Simulation summary

## glassy TiSi2O6, one H2 molecule, at one cell's bottleneck, in a ring of 2 Ti, 4 Si and 6 O atoms, centred 1.94 Å from the nearest atom of the undisturbed glass, closest contact H to O 2.26 Å
rev-vdW-DF2 on r2SCAN+rVV10 geometries results
remark: not checked against measurements; a learned potential made the glass; counted from a lower form of the glass
bottleneck energy of the easiest diffusion path through the glass, relative to the most stable site: 0.54 eV

## glassy HfAl2O5, one H2O molecule
rev-vdW-DF2 on r2SCAN+rVV10 geometries results
remark: not checked against measurements; a learned potential made the glass; for the intact gas, which may also react with the glass; may be too low, as a cell with no path isn't counted; in some cells counted from a lower form of the glass, or the gas reacts beyond the saddle
2-cell median of the bottleneck energy on the easiest diffusion path through the glass, relative to the most stable site: 2.62 eV

## glassy AlN, one Ar atom
PBE0-D3(BJ) on r2SCAN+rVV10 geometries results
remark: not checked against measurements; a learned potential made the glass; in some cells a lower path may be missing, or one of the path's saddles is unconfirmed, so the barrier may be too low, or counted from a lower form of the glass
5-cell median of the bottleneck energy on the easiest diffusion path through the glass, relative to the most stable site: 4.87 eV

## amorphous SiCN:H with a hydrogen content of 21 at.% (simulation cell Si46N32C26H28), one N2 molecule, at one cell's bottleneck, in a ring of 11 Si, 5 C and 6 N atoms, centred 1.77 Å from the nearest atom of the undisturbed glass, closest contact N to H 2.08 Å
r2SCAN on r2SCAN+rVV10 geometries results
remark: not checked against measurements; the glass is a bond-switching model; for the intact gas, which may also react with the glass; counted from a lower form of the glass; the top is approximate, as no saddle converged
bottleneck energy of the easiest diffusion path through the glass, relative to the most stable site: 0.88 eV

## glassy Al2SiO5, one triplet O2 molecule, at one cell's bottleneck, in a ring of 3 Al, 4 Si and 7 O atoms, centred 1.56 Å from the nearest atom of the undisturbed glass, closest contact O to O 2.28 Å
rev-vdW-DF2 on r2SCAN+rVV10 geometries results
remark: not checked against measurements; a learned potential made the glass; bonds of the glass change; the search can miss sites where the gas takes an electron or reacts; counted from a lower form of the glass
bottleneck energy of the easiest diffusion path through the glass, relative to the most stable site: 2.33 eV

## SiN:H (amorphous, H content 20 at.%, model Si44N62H26), one NO molecule, at one cell's bottleneck, in a ring of 9 Si and 9 N atoms, centred 1.69 Å from the nearest atom of the undisturbed glass, closest contact O to H 1.93 Å
r2SCAN on r2SCAN+rVV10 geometries results
remark: not checked against measurements; the glass is a bond-switching model; the search can miss sites where the gas takes an electron or reacts; for the intact gas, which may also react with the glass; a lower site may be missing
bottleneck energy of the easiest diffusion path through the glass, relative to the most stable site: 1.00 eV